{"formula": "tetragonal Fe5Co2PdNi2", "sg": "P4/mmm, #123", "xc": "EAM (force field)", "remark": "doubtful: it relaxed to a cell whose proportions differ from the given one's by over 8%", "volume [Å³/atom]": 12}